With rev-vdW-DF2, we obtain for BaPtAl2 (space group R3m) a density of states within about 0.2 eV of the Fermi level of 0.729 states/eV per atom and a mean Fermi velocity of 3.539 10⁵ m/s. Calculations on La2Ni2In (100) (space group P4/mbm) (slab thickness = 7.5 Å) with r2SCAN yield a density of states within about 0.2 eV of the Fermi level of 0.718 states/eV per atom. With r²SCAN+SOC, we obtain for SrAg2Al2 (100) (space group I4/mmm) (slab thickness = 8.7 Å) (remark: doubtful) a density of states within about 0.2 eV of the Fermi level of 0.600 states/eV per atom. With r2SCAN, we obtain for ordered Hf0.5Zr2.5In2 (space group P4/mmm) a density of states within about 0.2 eV of the Fermi level of 0.720 states/eV per atom. With HISS, we obtain for the (110) surface of Ti4Nb3 (space group I4/mmm) (6.9 Å film) a density of states within about 0.2 eV of the Fermi level of 1.088 states/eV per atom. Calculations on the (11-20) surface of Ti4GeC2Bi (space group P-6m2) (4.7 Å film) with r²SCAN+SOC yield a density of states within about 0.2 eV of the Fermi level of 0.477 states/eV per atom. Calculations on Ti2CoNiSi2 (010) (space group Pmc21) (slab thickness = 6.9 Å) with HISS yield a density of states within about 0.2 eV of the Fermi level of 0.377 states/eV per atom. With WC, we obtain for the (111) surface of L12 AgCu3 (space group Pm-3m) (4.3 Å film) a density of states within about 0.2 eV of the Fermi level of 0.303 states/eV per atom. With HISS, we obtain for Fe6Co (space group R-3m) (remark: doubtful: the cells may be in different spin or electronic states, so their differences needn't come from the stated change) a density of states within about 0.2 eV of the Fermi level of 0.427 states/eV per atom, a spin polarisation near the Fermi level of -60.69 % and a largest spin moment on one atom of 3.075 μB. Calculations on a (001) film of AuAg4 (about 10 Å thick ({100} on the underlying cubic axes), with Pd for the outermost Ag) with HSE06 yield a density of states within about 0.2 eV of the Fermi level of 0.298 states/eV per atom. With EV93, we obtain for FeCo3Pt (010) (space group P21/m) (slab thickness = 3.6 Å) a density of states within about 0.2 eV of the Fermi level of 1.030 states/eV per atom, a spin polarisation near the Fermi level of -66.01 % and a largest spin moment on one atom of 3.074 μB. With HSE06, we obtain for SrMg4 (110) (space group I4/m) (slab thickness = 10.2 Å) a density of states within about 0.2 eV of the Fermi level of 0.660 states/eV per atom. Calculations on Ba3MgAg2 (space group P4/mmm) with PBEsol yield a density of states within about 0.2 eV of the Fermi level of 1.052 states/eV per atom, a shear modulus (Hill average) of 11.60 GPa, a Young's modulus (Hill average) of 29.80 GPa, an elastic constant C11 of 36.57 GPa, an elastic constant C12 of 15.98 GPa and an elastic constant C13 of 17.83 GPa. Calculations on Nb2MoCo (space group Fm-3m) with PBEsol yield a density of states within about 0.2 eV of the Fermi level of 0.803 states/eV per atom, a mean Fermi velocity of 3.326 10⁵ m/s, a spin polarisation near the Fermi level of 36.80 %, a shear modulus (Hill average) of 83.36 GPa, a Young's modulus (Hill average) of 221.8 GPa and an elastic constant C11 of 333.7 GPa. Calculations on CoCu3Al4 (110) (space group P4/mmm) (slab thickness = 10.3 Å) with HSE06 yield a density of states within about 0.2 eV of the Fermi level of 0.226 states/eV per atom, a spin polarisation near the Fermi level of -2.39 % and a largest spin moment on one atom of 1.645 μB. With r2SCAN, we obtain for Zr5Zn4Ga (space group P4/mmm) a density of states within about 0.2 eV of the Fermi level of 0.604 states/eV per atom.